Simulation summary

compound, case, functional, "interatomic distance d_B–N from the defect B, averaged over 3 adjacent N atoms [Å]", net spin magnetic moment [μ_B]
GaN, "B-on-Ga substitution paired with a S-on-N substitution, charge state +1, Cs symmetry", DFT (r2SCAN), 1.593, 0